Calculated properties

Crystal  Symmetry  Theory  Result
(NH₄)₂PO₃F·H₂O  P2₁/c  r2SCAN + SOC  VB spin splitting 0.00 meV; linear-in-k valence-band spin-splitting parameter 0.00 eV Å; conduction-electron spin splitting 0.00 meV; spin-splitting coefficient α_CB 0.00 eV Å
NaFe(PO4)F  Pbcn  r2SCAN+U  Fe 3d orbital occupancy per atom 5.6; band center ε_3d − E_VBM of occupied Fe states -5.81 eV; P 3p orbital occupancy per atom 1.1; band center ε_3p − E_VBM of occupied P states -4.79 eV; O 2p orbital occupancy per atom 5.1; band center ε_2p − E_VBM of occupied O states -2.65 eV
Ti3Nb2Pd  P4/mmm  DFT (r2SCAN)  mean Bader effective charge Q_B of Ti 0.95 e; mean Bader effective charge Q_B of Nb -0.69 e; mean Bader effective charge Q_B of Pd -1.47 e
Mo₄ZnGeC₂  P-6m2  DFT (r2SCAN)  volume-normalised absorption cross-section of a small spherical particle in water over 400–700 nm 12 μm²/μm³; volume-normalised absorption cross-section of a small spherical particle in water over 700–1350 nm 4.3 μm²/μm³